Calculated properties

DFT (r2SCAN) predicts that the (10-10) surface of YZn3P3 (P63/mmc) has an ionization potential of 4.50 eV.
r2SCAN+rVV10 predicts that the (100) face of UO<sub>2</sub>(SO<sub>4</sub>) (P-1, no. 2) has an ionization potential of 8.66 eV.
r2SCAN+U+rVV10 gives the (0001) face of Cr<sub>9</sub>Si<sub>2</sub>O<sub>15</sub>(CH<sub>3</sub>)<sub>2</sub>(BO<sub>3</sub>) (P-1, no. 2) an ionization potential of 6.07 eV.
r2SCAN+rVV10 predicts that the (010) surface of VO2F (P212121) has an ionization potential of 8.83 eV.